Computed values

InNb (space group I4/mmm, tetragonal), neutral interstitial nitrogen atom (N(i)), supercell size: 24 atoms by DFT-r2SCAN => density of states within about 0.4 eV of the Fermi level 0.534 states/eV per atom
TaMnB4 (space group P6/mmm), Cr substituting for Mn, 1 in 8 by DFT-PBEsol => lattice constant a 3.046 Å, lattice constant c 6.136 Å, mean distance from the doped site to its 12 nearest neighbours 2.266 Å, change in volume per atom 0.210 %
ZnIr2Cr (space group P4/mmm, tetragonal), neutral iridium vacancy (V(Ir)), vs. pure elements, 32 atoms/cell by DFT-HSE06 (remark: doubtful: it includes the strain energy of another functional's geometry) => defect formation energy 2.43 eV
Tl3La5 (space group I4/mcm, tetragonal) by DFT-PBEsol => volume 31.3 Å³/atom
Ga2InY5 (space group I4/mcm, tetragonal), neutral yttrium vacancy (V(Y)) (4-fold site), supercell size: 32 atoms by DFT-r2SCAN => mean outward shift of the defect site's first shell of neighbours 0.128 Å, largest shift of a host atom 0.202 Å
Al2FeCrMg2O8 (space group Imm2, orthorhombic) by rigid-ion Morse (force field) (remark: not the ground state) => transverse speed of sound in a polycrystal 3.942 km/s, elastic Debye temperature 619.7 K
NiScC2, (100)-oriented film, approx. thickness 8 Å, Cu instead of the outermost Ni by DFT-r2SCAN => net moment 0.10 μB/atom
Sc2C3N6 (space group C2/m, monoclinic), neutral interstitial oxygen atom (O(i)), vs. pure elements, 33 atoms/cell by DFT-HSE06 (remark: doubtful: it includes the strain energy of another functional's geometry) => defect formation energy 0.78 eV